crystal & symmetry & theory & TASK-calculated energy separation between the lowest direct gap and the fundamental gap [eV] \\
\hline
Cs3YTe3 & C2/m & TASK & 0.01 \\
Ba$_2$ZnO$_3$ & C2/c & TASK & 0.01 \\
CdAlAsSe & R3m & TASK & 0.00 \\
tetragonal perovskite BaTiO$_3$ & - & TASK & 0.48 \\
ordered Ge$_{0.125}$Si$_{0.875}$ & P$\bar{4}$3m & TASK & 0.00 \\
Ga$_3$O$_3$(AsO$_4$) & R3m & TASK & 0.08 \\
Y$_4$Ti$_3$SnO$_{14}$ & R$\bar{3}$m & TASK & 0.02 \\
Lu$_3$AlO$_6$ & R$\bar{3}$ & TASK & 0.13 \\